Computed values

Lu3As2Bi in P-3m1; MACE-MPA-0 (machine-learned potential) (remark: without LO-TO splitting); highest optical phonon frequency at Γ 189 cm^-1
Zr6CuSi2 in P-62m; HSE06; computed energy gap 0.00 eV